When the band of the bend of SiH bonded to three Si (2 modes per cell) at the reacting site before the step Cl* + H* → HCl(g) (at the two atoms of one dimer (Si-Cl and Si-H)) on otherwise clean Si0.75Ge0.25(001)-2×1 (2.4 nm² cell) is calculated with r²SCAN+rVV10, the intensity-weighted ⟨ν̃_harm⟩ is 622 cm⁻¹ and the harmonic band position after H → D exchange is 457 cm⁻¹.
We ran rev-vdW-DF2 on r²SCAN+rVV10 geometries on free-standing monolayer 1H-MoS2 at 4% biaxial tension with two S vacancies, one in each face and as close as possible, plus one adsorbed Pd atom (remark: the same calculation in r2SCAN+rVV10 missed its lab check) and found that its −ΔE_ads at the most stable site, relative to the free atom is 4.28 eV, its energy at the penetration transition state, referenced to the free atom is -2.95 eV, its energy at the most stable site relative to an adatom on the pristine sheet is -1.70 eV and its energy difference between the penetration transition state and an adatom on the pristine sheet, positive if the transition state is higher is -0.37 eV.